Calculated properties

Crystal & Case & Method & Remark & Highest local vibrational mode frequency of the defect (harmonic, frozen host) [cm-1] & net Bader charge of that fluorine atom [e] \\
\hline
substitutional fluorine impurity (F_O) in amorphous InGaZnO$_4$ prepared by melt quenching at 3 K/ps & net charge +1, threefold-coordinated fluoride, F–In distances 2.19, 2.20, 2.40 Å & r2SCAN meta-GGA & a learned potential made the glass & 418 & -0.80 \\